Formula	System	Method	Total spin population on the Al atoms [electrons]	Total spin population on the C atoms [electrons]	Total spin population on the N atoms [electrons]	Total spin population on the Zn atoms [electrons]
wurtzite AlN	carbon–zinc defect pair (CN–ZnAl), q = -1, S = 1/2, approximately C_3v symmetry	PBEsol on HSE06 geometries	0.07	0.52	0.30	0.11